Ga4As3Sb (space group I-42m), Si substituting for Ga, 1 in 20 by HSE06 (remark: doubtful: it includes the strain energy of another functional's geometry) -> substitution energy 1.79 eV
Ga2Al4N3P3 (space group P3m1), Sn substituting for Ga (4-fold site), 1 in 8 by r²SCAN+D3(BJ) (remark: doubtful) -> substitution energy 2.10 eV
Au2Nb (space group P6/mmm), manganese incorporated on the niobium sublattice, 1-in-9 replacement by r2SCAN (remark: doubtful) -> substitution energy 0.34 eV
Al6MoTi (space group P4/mmm), germanium incorporated on the aluminum sublattice (next to 8 Al and 4 Ti), 1-in-24 replacement by r2SCAN -> substitution energy 0.25 eV
CoThSb (space group F-43m), platinum incorporated on the cobalt sublattice, 1-in-8 replacement by r2SCAN -> substitution energy -1.14 eV
AlIn3As2Sb2 (space group Pmm2), selenium incorporated on the arsenic sublattice (next to 4 In), 1-in-8 replacement by r²SCAN+SOC (remark: doubtful: it includes the strain energy of another functional's geometry) -> substitution energy 0.12 eV
Ag2BaSb2 (space group Cmme), strontium incorporated on the barium sublattice, 1-in-6 replacement by r²SCAN+SOC (remark: doubtful: it includes the strain energy of another functional's geometry) -> substitution energy 0.45 eV
NbTi2ZrN4 (space group P4mm), hafnium incorporated on the titanium sublattice (site 1 of 2), 1-in-8 replacement by optB88-vdW (remark: doubtful: it includes the strain energy of another functional's geometry) -> substitution energy 0.08 eV
W7Ti (space group Im-3m), hafnium incorporated on the titanium sublattice, 1-in-4 replacement by vdW-DF-cx (remark: doubtful: it includes the strain energy of another functional's geometry) -> substitution energy 0.57 eV
AlTaTiC (space group P-6m2), sulfur incorporated on the carbon sublattice, 1-in-8 replacement by r²SCAN+SOC (remark: doubtful: it includes the strain energy of another functional's geometry) -> substitution energy 1.33 eV
GaAgSTe (space group Cc), indium incorporated on the gallium sublattice, 1-in-8 replacement by PET-MAD-S 1.6 (machine-learned potential) -> substitution energy 0.07 eV
SnIr2LaSb (space group Cmme), gallium incorporated on the tin sublattice, 1-in-6 replacement by r²SCAN+SOC (remark: doubtful: it includes the strain energy of another functional's geometry) -> substitution energy -0.18 eV
gadolinium pyrogermanate (Gd2Ge2O7) (space group P1), tin incorporated on the germanium sublattice (site 4 of 4), 1-in-8 replacement by PBEsol -> substitution energy 1.18 eV
Ag2HPS4 (space group P1), arsenic incorporated on the phosphorus sublattice, 1-in-4 replacement by LDA (remark: doubtful: it includes the strain energy of another functional's geometry) -> substitution energy 1.07 eV
Sc8Bi3AsTe4 (space group R-3m), Cl substituting for Te (site 1 of 2), 1 in 8 by PBEsol -> substitution energy -0.02 eV
SrAu2ZnSn (space group I-4m2), Cu substituting for Zn, 1 in 5 by HSE06 -> substitution energy 0.35 eV